Simulation summary

Crystal & Case & Functional & Remark & Result \\
\hline
*CH$_3$C(CH$_2$)(CH$_3$)N → *CH$_3$C(CH$_2$)CH$_3$ + *N over Mo(110) & - & RPBE//rev-vdW-DF2 & not checked against measurements & ΔE$_{rxn}$ (species adsorbed separately) -0.37 eV \\
elementary step TiNF$_2$* → TiF$_2$* + N* over the TiN(100) facet terminated by both nitrogen and titanium & - & RPBE//rev-vdW-DF2 & this method puts whole depositions too far uphill & ΔE$_{rxn}$ (species adsorbed separately) 2.65 eV \\
the reaction CCHC* → CHC* + C* on Ru(0001) precovered with 3.9 CO per nm² & 1.02 nm² cell & rev-vdW-DF2 & not checked against measurements & ΔE$_{rxn}$ (species adsorbed separately) -0.16 eV \\
TaCl$_5$* + AlH$_3$* -> AlH$_3$Cl* + TaCl$_4$* on Al-terminated Al$_3$Ta (110) & - & rev-vdW-DF2 & this method puts whole depositions too far uphill; the program warned about an electronic state & ΔE$_{rxn}$ (species adsorbed separately) -0.92 eV \\
the reaction CH3C(CH2)NH2* → CH3C(CH)NH2* + H* on Si-terminated CoSi2(111) & - & optB88-vdW//rev-vdW-DF2 & not checked against measurements & ΔE$_{rxn}$ (species adsorbed separately) -0.02 eV \\
the reaction CH3CH(CH3)OH* → CH3CH(CH2)OH* + H* on Cu(111) & - & rev-vdW-DF2 & not checked against measurements & ΔE$_{rxn}$ (species adsorbed separately) 0.82 eV \\
reaction BC* → B* + C* on Ru/Si-terminated CsCl-type RuSi(110) & - & r2SCAN+rVV10//rev-vdW-DF2 & not checked against measurements; the surface itself rearranges & ΔE$_{rxn}$ (species adsorbed separately) 0.52 eV \\
SiO$_2$ glass & reaction Si-O + HF → Si-F + H-O of one molecule with one Si-O bond, scission of a representative 1.63 Å bond, with 4 O around the attacked silicon and 2 Si subtending 128° at the leaving oxygen & rev-vdW-DF2 on r2SCAN+rVV10 geometries & the same calculation in r2SCAN+rVV10 missed its lab check on reaction energies; a learned potential made the glass & reaction energy ΔE referenced to the isolated molecule and the bare glass, negative if favorable 0.32 eV \\
dissociation of adsorbed SiF$_3$CH$_3$ into SiF$_2$CH$_3$* and F* on Si-terminated Mo$_3$Si(110) & - & r2SCAN+rVV10//rev-vdW-DF2 & not checked against measurements & ΔE$_{rxn}$ (species adsorbed separately) 0.10 eV \\
surface decomposition of SiClI$_2$* to SiClI* + I* on the Si termination of tetragonal-phase WSi$_2$(112) & - & rev-vdW-DF2 & not checked against measurements & ΔE$_{rxn}$ (species adsorbed separately) -0.52 eV \\
a-Al$_2$O$_3$ with an OH site density of 7.2 sites/nm² & reaction [C2H3O2]* + MoF6 → F* + [C2H3O2]MoF5* at a full inhibitor layer of acetic acid (bound by AcOH + OH* → C2H3O2* + H2O; 5.4 per nm²), 1.11 nm² surface unit cell & optB88-vdW//r2SCAN+rVV10 & not checked against measurements; one patch of a glass that a learned potential made; other bonds change too; the reference layer relaxed to a lower form; the slab has a lower form & reaction energy from the separated reactants to the adsorbed products 1.17 eV \\
a-HfO$_2$ with an OH site density of 6.7 sites/nm² & reaction OH* + PhPO3H2 → C6H6O3P* + H2O (with further changes of bonds; PhPO3H2 = phenylphosphonic acid), 1.19 nm² surface unit cell & rev-vdW-DF2//r2SCAN+rVV10 & not checked against measurements; one patch of a glass that a learned potential made; other bonds change too & ΔE$_r$ for non-interacting reactants going to non-interacting products -2.03 eV \\